Crystal	Space group	Case	Functional	Remark	Result
ScHfRuCo	F-43m	iridium on the cobalt site, 1 in 8	r2SCAN+rVV10	doubtful: the cells may be in different spin or electronic states, so their differences needn't come from the stated change	DOS within ~0.4 eV of E_F 0.353 states/eV per atom; total spin magnetic moment of the cell 3.006 Bohr magnetons
TaCoTe2	P21/c	-	LDA	-	DOS within ~0.4 eV of E_F 0.732 states/eV per atom
LaIrAl2	R3m	nickel on the aluminum site (site 2 of 2), 1 in 16	WC	-	DOS within ~0.4 eV of E_F 0.663 states/eV per atom
Co2Al3Si	Fd-3m	iron on the cobalt site, 1 in 8	LDA	-	DOS within ~0.4 eV of E_F 0.327 states/eV per atom
Rh2PdCu9	P4/mmm	Au substituting for Cu (site 3 of 4), 1 in 36	HSEsol	-	DOS within ~0.4 eV of E_F 0.432 states/eV per atom
Y4Ni3Bi8	P-4m2	neutral nickel-site vacancy (site 3 of 3), 30-atom cell	r2SCAN+rVV10	-	DOS within ~0.4 eV of E_F 0.547 states/eV per atom
Zr2TiSi2	P4/mbm	-	r2SCAN-L	-	DOS within ~0.4 eV of E_F 0.851 states/eV per atom
BaLaO	P4/nmm	neutral O vacancy, 24-atom cell	HSE06	-	DOS within ~0.4 eV of E_F 0.980 states/eV per atom
TiHfTaSe6	P3m1	-	TM	-	DOS within ~0.4 eV of E_F 0.346 states/eV per atom
Ti2Pd2InGa	P-6m2	manganese on the titanium site, 1 in 12	r²SCAN	-	DOS within ~0.4 eV of E_F 0.594 states/eV per atom; spin polarization near the Fermi level -2.18 %; total spin magnetic moment of the cell 3.826 Bohr magnetons; largest on-site spin moment 4.103 Bohr magnetons
L12 Fe3Pt	Pm-3m	Pb substituting for Fe, 1 in 24	r²SCAN	-	DOS within ~0.4 eV of E_F 0.678 states/eV per atom; spin polarization near the Fermi level -67.07 %; total spin magnetic moment of the cell 70.93 Bohr magnetons; largest on-site spin moment 3.289 Bohr magnetons
NpAl3	Pm-3m	Ca substituting for Np, 1 in 8	HISS	not the ground state	DOS within ~0.4 eV of E_F 0.491 states/eV per atom; spin polarization near the Fermi level 25.80 %; total spin magnetic moment of the cell 21.93 Bohr magnetons; largest on-site spin moment 3.031 Bohr magnetons
Y2TeSe	P4mm	iodine on the tellurium site, 1 in 8	LDA	-	DOS within ~0.4 eV of E_F 0.530 states/eV per atom
LaY5Bi6	C2/m	-	MS1	-	DOS within ~0.4 eV of E_F 0.151 states/eV per atom
Zr2CoNiSb2	Fdd2	platinum on the cobalt site, 1 in 4	v2-sregTM	-	DOS within ~0.4 eV of E_F 0.519 states/eV per atom
TiMnCu4Ga2	P4/mmm	-	r²SCAN	-	DOS within ~0.4 eV of E_F 0.336 states/eV per atom; spin polarization near the Fermi level 9.57 %; largest on-site spin moment 3.954 Bohr magnetons
Hf4Ta4Ga3Si	P2	-	HSE06	-	DOS within ~0.4 eV of E_F 0.349 states/eV per atom; ΔH_mix relative to HfTaGa (Ima2) and HfTaSi (Ima2) -5.306 meV atom⁻¹
CaCu5-type SrPt5	-	neutral interstitial argon, 36-atom cell	HSE06	-	DOS within ~0.4 eV of E_F 0.500 states/eV per atom
Zr2InGa2	P4/mbm	Si substituting for Ga, 12.5% Si	PBEsol	-	DOS within ~0.4 eV of E_F 0.550 states/eV per atom
CoIn6	P4/mmm	-	r²SCAN	-	DOS within ~0.4 eV of E_F 0.580 states/eV per atom
CaCu2Zn9	P6/mmm	aluminum on the zinc site (8-fold site), 1 in 27	PBEsol	-	DOS within ~0.4 eV of E_F 0.247 states/eV per atom
Ti3HfCN3	Amm2	-	PBEsol	-	DOS within ~0.4 eV of E_F 0.357 states/eV per atom; G_VRH 192.7 GPa; VRH Young's modulus 470.4 GPa; Hill-averaged Poisson ratio 0.220
HfZrNb2S8	C2/m	Br substituting for S (site 1 of 4), 1 in 16	r2SCAN+D3(BJ)	-	DOS within ~0.4 eV of E_F 0.259 states/eV per atom
Hf3NbAl2C2	P3m1	neutral interstitial carbon, 32-atom cell	MS2	-	DOS within ~0.4 eV of E_F 0.356 states/eV per atom
Zr3NbC2N2	P-6m2	-	HSE06	-	DOS within ~0.4 eV of E_F 0.269 states/eV per atom
Ca3Pt7Al2	C2/m	neutral Pt-on-Ca antisite (20-fold site), 36-atom cell	r²SCAN	-	DOS within ~0.4 eV of E_F 0.388 states/eV per atom
CaPd4Au8	C2/m	neutral gold-site vacancy (14-fold site), 26-atom cell	LDA	-	DOS within ~0.4 eV of E_F 0.425 states/eV per atom
Sr2IrAuC	P4/mmm	-	r2SCAN+SOC	-	DOS within ~0.4 eV of E_F 0.336 states/eV per atom
ZrTiSe3Te	P3m1	gallium on the titanium site, 1 in 4	LDA	-	DOS within ~0.4 eV of E_F 0.298 states/eV per atom
Ca2RhPd3Ge4	P-4m2	neutral calcium-site vacancy, 40-atom cell	HISS	-	DOS within ~0.4 eV of E_F 0.308 states/eV per atom
TaNb4VC3	P3m1	-	HSE06	-	DOS within ~0.4 eV of E_F 0.282 states/eV per atom
theta-tantalum nitride	P-6m2	chromium on the tantalum site, 1 in 18	GAM	-	DOS within ~0.4 eV of E_F 0.203 states/eV per atom